DFT results

Cu2HgGeSe2Te2 (Fmm2) (+1.6% biaxial strain in the (010) plane) was studied in DFT-PBEsol, where its density of states within about 0.2 eV of the Fermi level equals 0.121 states/eV per atom, its energy relative to the unstrained cell equals 4.039 meV/atom and its mean in-plane stress, positive in tension equals 1.556 GPa.
Within PET-OMAD-S (machine-learned potential), MgHg6Te7 (R3m) is found to have a formation energy of -0.23 eV/atom.
Within DFT-r2SCAN, BaRu2C2 (I4/mmm) is found to have a lowest optical phonon at the zone centre (negative if imaginary) of 67.13 cm⁻¹.
PbS2 (P42/mnm) was studied in PET-OMat-S (machine-learned potential) (remark: without LO-TO splitting), where its highest zone-center phonon equals 267 cm-1.
Within DFT-PBEsol, ZnAlAsS (R3m) is found to have a formation energy of -0.62 eV/atom.
Hf2Ti2P (P-3m1) was studied in DFT-HSE06, where its formation energy equals -0.36 eV/atom.
Cu2GaBS4 (I-42m) was studied in DFT-r2SCAN (remark: without LO-TO splitting), where its highest zone-center phonon equals 636 cm-1.
Y2Te3 (Fddd) was studied in DFT-HSE06, where its lowest optical phonon at the zone centre (negative if imaginary) equals 35.19 cm⁻¹.